Calculated properties

- P on Si's site with added H near the interface of nitrided SiO2 on the polar faces of 4H-SiC, 0.7 Å into the 4H-SiC from interface 1, the Si face, (0001), of 4H-SiC against nitrided SiO2: HISS (remark: one site in one model; not checked against measurements) binding energy (positive if bound) relative to a free H atom (Fermi level at the VBM of 4H-SiC) 3.52 eV, binding energy (positive if bound) relative to a free H atom (Fermi level at mid-gap of 4H-SiC) 2.65 eV, binding energy (positive if bound) relative to a free H atom (Fermi level at the CBM of 4H-SiC) 4.49 eV
- an O vacancy with added H near the interface of monoclinic HfO2(001) on amorphous SiO2, 1.5 Å into the monoclinic HfO2 from interface 1: r2SCAN (remark: one site in one model; the defect moves or rebonds away from this site; not checked against measurements) binding energy (positive if bound) relative to a free H atom (charge +1 before and after) 3.12 eV